{"formula": "triclinic Ge10H16O5", "sg": "No. 1", "case": "at p = 2 GPa", "xc": "HSE06+D3", "crystallographic density D_x [g/cm^3]": 3.407, "average nearest-neighbor distance [angstrom]": 1.530, "d_avg (Ge site to first-shell neighbours) [angstrom]": 1.646}
{"formula": "half-Heusler BiNiY", "sg": "No. 216", "case": "(001) plane strained biaxially by -1%", "xc": "DFT (r2SCAN)", "crystallographic density D_x [g/cm^3]": 8.962, "average nearest-neighbor distance [angstrom]": 2.779, "shortest Bi nearest-neighbour distance [angstrom]": 2.779, "distance from bismuth to the furthest atom in its first coordination sphere [angstrom]": 2.779, "perpendicular strain ε_⊥ along the (001) normal [%]": 0.467}
{"formula": "tetragonal MnNi4Sb3Y2", "sg": "No. 115", "xc": "DFT-PBEsol", "crystallographic density D_x [g/cm^3]": 7.844, "average nearest-neighbor distance [angstrom]": 2.591, "lattice parameter along the a axis [angstrom]": 4.133, "unit-cell edge length c [angstrom]": 10.32, "d_avg (Sb site to first-shell neighbours) [angstrom]": 2.474}
{"formula": "rock-salt cadmium oxide", "case": "(001) plane strained biaxially by -1.6%", "xc": "DFT (r2SCAN)", "crystallographic density D_x [g/cm^3]": 8.216, "average nearest-neighbor distance [angstrom]": 2.324, "shortest O nearest-neighbour distance [angstrom]": 2.324, "distance from oxygen to the furthest atom in its first coordination sphere [angstrom]": 2.402, "perpendicular strain ε_⊥ along the (001) normal [%]": 1.667, "measured": "unstrained CdO (cubic, Fm-3m): density 8150 kg/m³ (298 K)"}
{"formula": "orthorhombic CaO6SrTi2", "sg": "No. 31", "xc": "DFT (r2SCAN)", "crystallographic density D_x [g/cm^3]": 4.564, "average nearest-neighbor distance [angstrom]": 2.042, "lattice parameter along the a axis [angstrom]": 7.733, "cell parameter along the b axis [angstrom]": 5.488, "unit-cell edge length c [angstrom]": 5.478, "mean distance between the titanium site and the 6 closest atoms [angstrom]": 1.962}
{"formula": "rhombohedral Ag2Cu3", "sg": "No. 166", "xc": "DFT (r2SCAN)", "crystallographic density D_x [g/cm^3]": 9.653, "average nearest-neighbor distance [angstrom]": 2.579, "lattice parameter along the a axis [angstrom]": 2.741, "unit-cell edge length c [angstrom]": 32.24, "mean distance between the silver site and the 12 closest atoms [angstrom]": 2.788}
{"formula": "Mg2Zn2SeTe3", "sg": "P3m1", "xc": "DFT (r2SCAN)", "crystallographic density D_x [g/cm^3]": 4.539, "average nearest-neighbor distance [angstrom]": 2.614, "lattice parameter along the a axis [angstrom]": 4.352, "unit-cell edge length c [angstrom]": 14.30, "mean distance between the magnesium site and the 3 closest atoms [angstrom]": 2.669}
{"formula": "orthorhombic Al4Co2Pt", "sg": "No. 44", "xc": "DFT-PBEsol", "crystallographic density D_x [g/cm^3]": 7.574, "average nearest-neighbor distance [angstrom]": 2.466, "lattice parameter along the a axis [angstrom]": 2.789, "cell parameter along the b axis [angstrom]": 3.543, "unit-cell edge length c [angstrom]": 18.68, "mean distance between the aluminum site and the 12 closest atoms [angstrom]": 2.668}
{"formula": "monoclinic MnNa2O4Sn", "sg": "No. 10", "case": "AFM, alternating (010) planes", "xc": "DFT (r2SCAN)", "crystallographic density D_x [g/cm^3]": 4.985, "average nearest-neighbor distance [angstrom]": 2.175}
{"formula": "triclinic Au3InO6", "sg": "No. 2", "xc": "DFT (r2SCAN)", "crystallographic density D_x [g/cm^3]": 9.696, "lattice parameter along the a axis [angstrom]": 4.257, "cell parameter along the b axis [angstrom]": 5.876, "unit-cell edge length c [angstrom]": 5.877, "mean distance between the indium site and the 6 closest atoms [angstrom]": 2.191}
{"formula": "YNiMn", "sg": "Pmma", "xc": "DFT (r2SCAN)", "crystallographic density D_x [g/cm^3]": 6.445, "average nearest-neighbor distance [angstrom]": 2.436, "lattice parameter along the a axis [angstrom]": 3.658, "cell parameter along the b axis [angstrom]": 4.160, "unit-cell edge length c [angstrom]": 6.858, "mean distance between the manganese site and the 3 closest atoms [angstrom]": 2.161}
{"formula": "trigonal As2NbTa", "sg": "No. 156", "xc": "DFT (r2SCAN)", "crystallographic density D_x [g/cm^3]": 9.414, "average nearest-neighbor distance [angstrom]": 2.603, "lattice parameter along the a axis [angstrom]": 3.061, "unit-cell edge length c [angstrom]": 18.42, "mean distance between the arsenic site and the 4 closest atoms [angstrom]": 2.654}
{"formula": "CaH2O2", "sg": "P-3m1", "xc": "r2SCAN+rVV10", "crystallographic density D_x [g/cm^3]": 2.344, "average nearest-neighbor distance [angstrom]": 1.242, "lattice parameter along the a axis [angstrom]": 3.568, "unit-cell edge length c [angstrom]": 4.761, "d_avg (O site to first-shell neighbours) [angstrom]": 0.964, "measured": "density 2.24 g/cm³ (293 K), a = 3.593 Å (portlandite, cadmium iodide type)"}
{"formula": "Zn4SSe3", "sg": "Pmc21", "xc": "hybrid DFT (HSE06)", "crystallographic density D_x [g/cm^3]": 4.936, "average nearest-neighbor distance [angstrom]": 2.409, "lattice parameter along the a axis [angstrom]": 7.955, "cell parameter along the b axis [angstrom]": 6.883, "unit-cell edge length c [angstrom]": 6.520}
{"formula": "monoclinic AuI3Zn", "sg": "No. 12", "xc": "r2SCAN+rVV10", "remark": "doubtful: the cell's symmetry or starting geometry may have kept it from a lower structure", "crystallographic density D_x [g/cm^3]": 6.024, "average nearest-neighbor distance [angstrom]": 2.591, "lattice parameter along the a axis [angstrom]": 14.62, "cell parameter along the b axis [angstrom]": 10.80, "unit-cell edge length c [angstrom]": 4.649, "conventional unit-cell parameter β [°]": 105.1}
{"formula": "A15 Cr3Rh", "sg": "No. 223", "case": "(001) plane strained biaxially by +1%", "xc": "DFT (r2SCAN)", "crystallographic density D_x [g/cm^3]": 8.760, "average nearest-neighbor distance [angstrom]": 2.356, "shortest Rh nearest-neighbour distance [angstrom]": 2.565, "distance from rhodium to the furthest atom in its first coordination sphere [angstrom]": 2.587, "perpendicular strain ε_⊥ along the (001) normal [%]": -0.706}
{"formula": "tetragonal GaHf4Mn", "sg": "No. 124", "xc": "DFT (r2SCAN)", "crystallographic density D_x [g/cm^3]": 12.05, "average nearest-neighbor distance [angstrom]": 2.668, "lattice parameter along the a axis [angstrom]": 6.456, "unit-cell edge length c [angstrom]": 5.545, "mean distance between the manganese site and the 10 closest atoms [angstrom]": 2.672}
{"formula": "hexagonal Co2Cu3Ta3", "sg": "No. 189", "xc": "DFT (r2SCAN)", "crystallographic density D_x [g/cm^3]": 12.61, "average nearest-neighbor distance [angstrom]": 2.513, "lattice parameter along the a axis [angstrom]": 6.476, "unit-cell edge length c [angstrom]": 3.087, "mean distance between the tantalum site and the 12 closest atoms [angstrom]": 2.736}
{"formula": "Zr2STe3", "sg": "P-3m1", "xc": "rev-vdW-DF2", "crystallographic density D_x [g/cm^3]": 5.803, "average nearest-neighbor distance [angstrom]": 2.769, "lattice parameter along the a axis [angstrom]": 7.686, "unit-cell edge length c [angstrom]": 6.681, "mean distance between the zirconium site and the 6 closest atoms [angstrom]": 2.821}
{"formula": "beta-mercury sulfide", "sg": "No. 216", "xc": "DFT (r2SCAN)", "crystallographic density D_x [g/cm^3]": 7.380, "average nearest-neighbor distance [angstrom]": 2.571, "lattice parameter along the a axis [angstrom]": 5.938, "shortest distance between mercury and a neighbouring atom [angstrom]": 2.571, "measured": "density 7.73 g/cm³ (β (black), powder), a = 5.852 Å (β)"}
{"formula": "tetragonal Co9NiTa2", "sg": "No. 123", "xc": "DFT-PBEsol", "crystallographic density D_x [g/cm^3]": 11.65, "average nearest-neighbor distance [angstrom]": 2.474, "lattice parameter along the a axis [angstrom]": 3.562, "unit-cell edge length c [angstrom]": 10.69, "mean distance between the cobalt site and the 12 closest atoms [angstrom]": 2.519}
{"formula": "VRh3", "sg": "Pm-3m", "case": "+0.8% biaxial strain in the (001) plane", "xc": "DFT (r2SCAN)", "crystallographic density D_x [g/cm^3]": 10.97, "average nearest-neighbor distance [angstrom]": 2.673, "shortest V nearest-neighbour distance [angstrom]": 2.673, "distance from vanadium to the furthest atom in its first coordination sphere [angstrom]": 2.693, "perpendicular strain ε_⊥ along the (001) normal [%]": -0.710}
{"formula": "orthorhombic Cu2MoRh2W", "sg": "No. 44", "xc": "DFT (r2SCAN)", "crystallographic density D_x [g/cm^3]": 12.37, "average nearest-neighbor distance [angstrom]": 2.534, "lattice parameter along the a axis [angstrom]": 4.691, "cell parameter along the b axis [angstrom]": 5.115, "unit-cell edge length c [angstrom]": 6.855, "mean distance between the molybdenum site and the 16 closest atoms [angstrom]": 2.897}
{"formula": "tetragonal Al3Hf5", "sg": "No. 140", "xc": "DFT (r2SCAN)", "crystallographic density D_x [g/cm^3]": 10.25, "average nearest-neighbor distance [angstrom]": 2.814, "lattice parameter along the a axis [angstrom]": 10.83, "unit-cell edge length c [angstrom]": 5.381, "d_avg (Hf site to first-shell neighbours) [angstrom]": 3.167}
{"formula": "CuGaOTe", "sg": "P4/nmm", "xc": "DFT (r2SCAN)", "crystallographic density D_x [g/cm^3]": 6.856, "average nearest-neighbor distance [angstrom]": 2.321, "lattice parameter along the a axis [angstrom]": 3.686, "unit-cell edge length c [angstrom]": 9.872, "mean distance between the gallium site and the 4 closest atoms [angstrom]": 2.036}
{"formula": "tetragonal AlCo2Ni", "sg": "No. 123", "xc": "DFT-PBEsol", "crystallographic density D_x [g/cm^3]": 7.703, "average nearest-neighbor distance [angstrom]": 2.438, "lattice parameter along the a axis [angstrom]": 3.448, "unit-cell edge length c [angstrom]": 3.690, "mean distance between the nickel site and the 12 closest atoms [angstrom]": 2.496}
{"formula": "hexagonal AlCoNiPd3", "sg": "No. 187", "xc": "DFT-PBEsol", "crystallographic density D_x [g/cm^3]": 9.711, "average nearest-neighbor distance [angstrom]": 2.476, "lattice parameter along the a axis [angstrom]": 4.189, "unit-cell edge length c [angstrom]": 5.218, "mean distance between the cobalt site and the 11 closest atoms [angstrom]": 2.636}
{"formula": "TiV2TaC4", "sg": "P2/m", "xc": "DFT (r2SCAN)", "crystallographic density D_x [g/cm^3]": 8.011, "average nearest-neighbor distance [angstrom]": 2.121, "lattice parameter along the a axis [angstrom]": 5.235, "cell parameter along the b axis [angstrom]": 3.034, "unit-cell edge length c [angstrom]": 5.243, "conventional unit-cell parameter β [°]": 109.5}
{"formula": "V6Cr5Zn", "sg": "Immm", "xc": "DFT (r2SCAN)", "crystallographic density D_x [g/cm^3]": 7.065, "average nearest-neighbor distance [angstrom]": 2.497, "lattice parameter along the a axis [angstrom]": 4.085, "cell parameter along the b axis [angstrom]": 5.845, "unit-cell edge length c [angstrom]": 12.42, "mean distance between the zinc site and the 14 closest atoms [angstrom]": 2.708}
{"formula": "tetragonal Fe2Mg4Rh8TiZr", "sg": "No. 139", "xc": "DFT-PBEsol", "crystallographic density D_x [g/cm^3]": 8.434, "average nearest-neighbor distance [angstrom]": 2.631, "lattice parameter along the a axis [angstrom]": 6.125, "unit-cell edge length c [angstrom]": 12.29, "mean distance between the titanium site and the 8 closest atoms [angstrom]": 2.643}
{"formula": "cubic Ag7Nb", "sg": "No. 225", "xc": "DFT (r2SCAN)", "crystallographic density D_x [g/cm^3]": 10.05, "average nearest-neighbor distance [angstrom]": 2.915, "lattice parameter along the a axis [angstrom]": 8.244, "mean distance between the silver site and the 12 closest atoms [angstrom]": 2.915}
{"formula": "cubic Mo15Ti", "sg": "No. 221", "xc": "DFT (r2SCAN)", "crystallographic density D_x [g/cm^3]": 9.896, "average nearest-neighbor distance [angstrom]": 2.723, "lattice parameter along the a axis [angstrom]": 6.296, "mean distance between the titanium site and the 8 closest atoms [angstrom]": 2.733}